Simulation summary

| Crystal | Space group | Method | Remark | Highest-frequency Γ mode without LO–TO splitting [1/cm] |
|---|---|---|---|---|
| tetragonal Al6VHf | P4/mmm | PET-MAD-S 1.6 (machine-learned potential) | without LO-TO splitting | 359 |